Calculated properties

- bare W(110), reaction [C2H5O]* + Mo(NtBu)2(NMe2)2 → NMe2* + [C2H5O]Mo(NtBu)2(NMe2) (Mo(NtBu)2(NMe2)2 = bis(tert-butylimido)bis(dimethylamido)molybdenum) at a full inhibitor layer of ethanol (bound by EtOH → C2H5O* + ½ H2; 6.7 per nm²), 1.48 nm² cell: r²SCAN+rVV10 (remark: not checked against measurements; the separated products may be too high) reaction energy (from the separated reactants to the separated products) 0.93 eV
- reaction Rh(EtCp)* → Rh(cyclo[C(CHCH3)CHCHCHCH])* + H* on Rh(111): optB88-vdW//rev-vdW-DF2 (remark: this method puts whole depositions too far uphill) reaction energy (each species adsorbed separately) -0.08 eV
- the reaction AlCl2I* → AlClI* + Cl* on Al-terminated θ-CuAl2(001): rev-vdW-DF2 (remark: this method puts whole depositions too far uphill) reaction energy (each species adsorbed separately) 0.09 eV
- amorphous SiO2 with 4.1 OH/nm², reaction O-H* + SiMe2(NMe2)2 → O-SiMe2(NMe2)* + HNMe2 (SiMe2(NMe2)2 = bis(dimethylamino)dimethylsilane), lateral cell area: 1.45 nm²: rev-vdW-DF2//r²SCAN+rVV10 (remark: not checked against measurements; one patch of a glass that a learned potential made; the slab has a lower form) reaction energy (from the separated reactants to the adsorbed products) -1.51 eV, reaction energy (from the separated reactants to the separated products) -1.14 eV, desorption energy of the gaseous product 0.37 eV
- loss of one H atom from adsorbed CH2CCHCCH to the Mo(321) surface, leaving CHCCHCCH* and H*: r²SCAN+rVV10//rev-vdW-DF2 (remark: not checked against measurements) reaction energy (each species adsorbed separately) -0.58 eV
- amorphous Al2O3 with 7.2 OH/nm², reaction [C6H6N]* + MoOF4 → F* + [C6H6N]MoOF3 at a full inhibitor layer of aniline (bound by aniline + OH* → C6H6N* + H2O; 4.5 per nm²), lateral cell area: 1.11 nm²: r²SCAN+rVV10 (remark: not checked against measurements; one patch of a glass that a learned potential made; the slab has a lower form) reaction energy (from the separated reactants to the separated products) -0.12 eV
- reaction Al(CH2CHCH2)(N(CH3)2)* → Al(N(CH3)2)* + CH2CHCH2* on Al/Ir-terminated IrAl(110): r²SCAN+rVV10//rev-vdW-DF2 (remark: this method puts whole depositions too far uphill) reaction energy (each species adsorbed separately) -0.48 eV
- reaction Ru(Me-amd)2* + O* → Ru(CH3NC(CH3)NCH2)(Me-amd)* + OH* on Ru(10-11), Me-amd: N,N'-dimethylacetamidinate: RPBE//rev-vdW-DF2 (remark: this method puts whole depositions too far uphill) reaction energy (each species adsorbed separately) 0.39 eV
- surface reaction Al(N(CH3)2)F(ads) → Al(N(CH3)2)(ads) + F(ads) on RuAl(100) with Al termination: optB88-vdW//rev-vdW-DF2 (remark: this method puts whole depositions too far uphill) reaction energy (each species adsorbed separately) 0.35 eV
- SiH2(ad) → SiH(ad) + H(ad) on Co/Si-terminated CoSi(100) precovered with 12.8 × 10¹⁴ Si atoms/cm², simulation cell of 1.17 nm² in the surface plane: rev-vdW-DF2 (remark: not checked against measurements; the surface itself rearranges; the layer rearranges into a higher form than its reference, and a lower one may exist) reaction energy (each species adsorbed separately) 0.26 eV
- scission of surface-bound CCHCHCC into surface-bound CHCHCC and a carbon adatom on the Al/Co termination of CoAl(110): RPBE//rev-vdW-DF2 (remark: not checked against measurements) reaction energy (each species adsorbed separately) 0.86 eV
- amorphous SiCN:H with a hydrogen content of 39 at.% (simulation cell Si36N22C28H54), reaction Si-N + CH3OH → Si-OCH3 + H-N of one molecule with one Si-N bond, at one 1.77 Å bond chosen for its low-energy transition state, attacked Si coordinated by 2 N and 2 C, leaving N by 1 H and 2 Si at 116° and 118° to that bond: r²SCAN+rVV10 (remark: this method missed its lab check on reaction energies; the glass is a bond-switching model; the attacked bond doesn't fully break) reaction energy (from the free gas and the empty glass, negative if favourable) -0.80 eV
- MoF5(ads) → MoF4(ads) + F(ads) on hexagonal MoSi2(10-11) (Si termination): rev-vdW-DF2 (remark: this method puts whole depositions too far uphill; the surface itself rearranges) reaction energy (each species adsorbed separately) -0.59 eV
- buckled-dimer p(2×2) phase of the clean (100) face of germanium, reaction PCl3 → PCl2* + Cl*, lateral cell area: 1.28 nm²: optB88-vdW//r²SCAN+rVV10 (remark: not checked against measurements) reaction energy (from the separated reactants to the adsorbed products) -2.06 eV
- NH2/NH-terminated β-Si3N4(0001) (6.0 NH2/nm², 6.0 NH/nm²), etch step (*N)2(*NH)SiCl + H2O(g) → (*N)2SiCl(OH)···*NH2 (H2O adding across the Si-N back bond (to *NH)), periodic slab with a lateral area of 1.50 nm²: RPBE//r²SCAN+rVV10 (remark: not checked against measurements; other bonds change too; the product isn't quite the equation's) reaction energy (from the separated reactants to the product) -0.52 eV
- reaction Rh(Me-amd)(CO)2* → Rh(Me-amd)(CO)* + CO* on Si-terminated MnP-type RhSi(011) (axes b < a < c), Me-amd: N,N'-dimethylacetamidinate: optB88-vdW//rev-vdW-DF2 (remark: this method puts whole depositions too far uphill) reaction energy (each species adsorbed separately) -0.16 eV
- bare Cu(111), reaction HfCp(NMe2)3 → C11H22HfN3* + H* (by C-H scission; HfCp(NMe2)3 = (cyclopentadienyl)tris(dimethylamido)hafnium) at a full inhibitor layer of CF3COOH (bound by CF3COOH → C2O2F3* + ½ H2; 6.1 per nm²), 1.48 nm² cell: rev-vdW-DF2//r²SCAN+rVV10 (remark: not checked against measurements; a surface atom is drawn up, over an unknown barrier; the inhibitors move aside, over an unknown barrier) reaction energy (from the separated reactants to the adsorbed products) 1.28 eV
- Nb(110) with a terrace Br coverage of 0.8 nm⁻², etch step *Nb + *Br → NbBr(g) (the Nb is an adatom, and takes Br from the terrace), lateral cell area of 1.23 nm²: r²SCAN+rVV10 (remark: not checked against measurements; the open-shell product is less sure) reaction energy (to the separated products) 5.97 eV, desorption energy of the gaseous product 5.77 eV
- bare TiN(100) surface, reaction [CH3O]* + Ru(PhEt)(Et-chd) → [CH3O]Ru(PhEt)* + Et-chd (Ru(PhEt)(Et-chd) = (1-ethyl-1,4-cyclohexadiene)(ethylbenzene)ruthenium) at a full inhibitor layer of trimethoxy(propyl)silane (bound by Si(nPr)(OMe)3 → SiC5H13O2* + CH3O*; 1.7 per nm²), lateral cell area: 1.78 nm²: r²SCAN+rVV10 (remark: not checked against measurements; a spectator ligand has slipped on or left its metal; the separated products may be too high) reaction energy (from the separated reactants to the separated products) 0.66 eV
- bare Cu2O(111) surface, ligand transfer O* + SO2Cl2 → O-SO2Cl* + Cl*, which hands Cl to a top Cu atom (originally bonded to 1 O), lateral cell area of 1.24 nm²: HSE06-D3(BJ)//r²SCAN+rVV10 (remark: not checked against measurements) reaction energy (from the separated reactants to the product) -2.82 eV
- RhF3* dissociation to RhF2* + F* on the RhAl(110) surface exposing both Al and Rh: RPBE//rev-vdW-DF2 (remark: this method puts whole depositions too far uphill) reaction energy (each species adsorbed separately) -0.88 eV
- surface reaction C6H6(ads) + O(ads) → cyclo[CCHCHCHCHCH](ads) + OH(ads) on Ir(211): optB88-vdW//rev-vdW-DF2 (remark: not checked against measurements) reaction energy (each species adsorbed separately) 0.54 eV
- the reaction SiHCH2CHCH2* → SiCH2CHCH2* + H* on Co/Si-terminated CoSi2(110): optB88-vdW//rev-vdW-DF2 (remark: not checked against measurements; the surface itself rearranges) reaction energy (each species adsorbed separately) 0.43 eV
- Si(111) with one Cl on each top Si atom, etch step (*Si)3SiCl + Cl2(g) → (*Si)2SiCl2 + *SiCl (Cl2 breaking the Si-Si back bond), lateral cell area of 1.15 nm²: ωB97M-V//r²SCAN+rVV10 (remark: not checked against measurements; a ligand bridges two atoms, which the equation doesn't show) reaction energy (from the separated reactants to the product) 0.91 eV